DFT results

Compound; Space group; Theory; Remark; Magnetic moment [Bohr magnetons per atom]; experiment
Be2Si2C3; #119; r²SCAN+rVV10; -; 0.00; -
uranium osmium telluride (UOsTe); #216; r²SCAN+rVV10; -; 0.00; -
BeB2N2; #156; DFT-r2SCAN; -; 0.00; -
terbium cobalt boride (TbCo3B2); #191; r²SCAN+rVV10; 4f moments left out; 0.00; saturation moment per atom 1.03 μB
Co3BeSi4; R3; DFT-r2SCAN; -; 0.00; -
Hg3Cs2SiTe6; #15; DFT-r2SCAN; -; 0.00; -
zinc manganese sulfide (ZnMnS2); #33; DFT-HSE06; -; 0.00; -
BaMg(O2)2; P4/mmm; rev-vdW-DF2; -; 0.00; -
sodium lithium iron hydride (Na3LiFeH6); #167; r²SCAN+rVV10; -; 0.00; -
intermetallic MgTaRu2; #225; r²SCAN+rVV10; -; 0.00; -
La2SbTe3; P-4m2; r²SCAN+rVV10; -; 0.00; -
AlGa3Au3CuTe8; #81; r²SCAN+rVV10; -; 0.00; -